Calculated properties

PdSnSe4 [#12] by rVV10 → compression modulus 46 GPa
Hf5Rh4Cu [P4/mmm] by DFT (LDA) → density of states within about 0.4 eV of the Fermi energy 0.810 states/eV per atom
Ti2VGe2 [P4/mbm], neutral Ti-on-Ge antisite, 30-atom cell by r2SCAN+D3(BJ)-ATM+SOC → density of states within about 0.4 eV of the Fermi energy 0.657 states/eV per atom
Zr6C5O [C2/m], (010) surface, 9.9 Å film by DFT (r2SCAN) → density of states within about 0.2 eV of the Fermi energy 0.386 states/eV per atom
ZrTaC2 [Pmmn], (010) surface, 6.8 Å film by DFT (r2SCAN) → mean nearest-neighbor separation 2.209 angstrom, vertical distance between the film's topmost and bottommost nuclei 4.681 angstrom, shortest interatomic distance 2.090 angstrom
Hf4ZrTiN6 [P-1] by DFT (r2SCAN) → unit-cell parameter a 3.184 angstrom, lattice parameter b 5.513 angstrom, cell parameter along the c axis 8.400 angstrom
ScZr3Zn8 [#156], neutral scandium-on-zirconium antisite defect (next to 12 Zn and 4 Zr), 36-atom simulation cell by hybrid DFT (HSE06) → density of states within about 0.4 eV of the Fermi energy 0.703 states/eV per atom
Sc3HfAl8 [#156], neutral carbon at an interstitial site, 36-atom host supercell, chemical potentials taken from the elemental phases by DFT (LDA) (remark: doubtful: it includes the strain energy of another functional's geometry) → defect formation enthalpy ΔHf 1.3 eV
BaZnIn3 [#107] by DFT-PBEsol → calculated energy band gap 0.0 eV
La4AlSn3 [#25], neutral vacancy on the lanthanum sublattice (next to 1 Al and 6 Sn), 32-atom host supercell, chemical potentials taken from the elemental phases by hybrid DFT (HSE06) (remark: doubtful: it includes the strain energy of another functional's geometry) → defect formation enthalpy ΔHf 3.0 eV
NbCo5 [#216], substitutional tantalum on the niobium site, substitution level 1/4 by DFT (r2SCAN) → density of states within about 0.4 eV of the Fermi energy 1.149 states/eV per atom, spin polarization ratio near the Fermi energy -59.79 %, net spin magnetization integrated over the cell 29.94 Bohr magnetons, largest on-site spin moment 1.767 Bohr magnetons
SrMgNiGa [R3m], Zr substituting for Sr, 1 in 8 by DFT-PBEsol → density of states within about 0.4 eV of the Fermi energy 0.688 states/eV per atom
CaMgZn2Al2 [#164], substitutional gallium on the zinc site, substitution level 1/12 by DFT (r2SCAN) → density of states within about 0.4 eV of the Fermi energy 0.341 states/eV per atom
AuNiBi2 [#164] by SevenNet-l3i5 (machine-learned potential) → compression modulus 80 GPa
Y3NiAl3Ge2 [#189], (10-10) slab, thickness t = 6.0 Å by HSE12s (remark: doubtful: it includes the strain energy of another functional's geometry) → surface formation energy 1.3 J/m2
ScHfZn2 [#123], (110) slab, thickness t = 6.9 Å by DFT-PBEsol → surface formation energy 1.7 J/m2
ordered Mg0.5Cd0.25Zn0.25S [#8], (010) slab, thickness t = 9.9 Å by PET-OMAD-S (machine-learned potential) → surface formation energy 0.5 J/m2
RbK2OCl [#127] by DFT-PBEsol → E_f -1.4 eV/atom
IrAg2CuAl4 [#156], (11-20) slab, thickness t = 6.3 Å by DFT (r2SCAN) (remark: doubtful: the cells may differ in a second way, such as a distortion that only some of them made, so their differences needn't come from the stated change) → density of states within about 0.2 eV of the Fermi energy 0.436 states/eV per atom
HfZrMoN3 [P63mc], O substituting for N (next to 3 Hf and 3 Mo), 1 in 24 by DFT-PBEsol → substitution energy E_sub -1.2 eV
ordered Mg0.2Zn0.8Se0.8Te0.2 [#8], (010) slab, thickness t = 8.2 Å by r2SCAN+D3(BJ) → surface formation energy 0.5 J/m2
NbRuCu [I4mm], (110) surface, 4.6 Å film by r2SCAN+D3(BJ)-ATM → workfunction 4.7 eV
ordered Mg0.2Cd0.4Zn0.4O [#8], substitutional mercury on the zinc site (site 2 of 2), substitution level 1/6 by DFT-PBEsol → substitution energy E_sub 2.5 eV
KLaS2 [R-3m], Ti substituting for La, 1 in 7 by DFT-PBEsol → substitution energy E_sub 3.1 eV